Crystal  Symmetry  Theory  Result
monoclinic Mg8Ag2Sn  C2/m  DFT (r2SCAN)  interband ε_2 at 3 eV 6.1; interband ε_2 at 5 eV 1.2
tetragonal BaMg2PtGa  I4mm  DFT (r2SCAN)  interband ε_2 at 0.5 eV 68; interband ε_2 at 0.75 eV 46; interband ε_2 at 1 eV 28; interband ε_2 at 1.25 eV 25; interband ε_2 at 1.5 eV 22; interband ε_2 at 2 eV 11
Rh3ZnIn2  P4/mmm  DFT (r2SCAN)  interband ε_2 at 3 eV 11; interband ε_2 at 5 eV 6.4
Ho2RhSi3  P63/mmc  DFT (r2SCAN)  interband ε_2 at 3 eV 14; interband ε_2 at 5 eV 9.8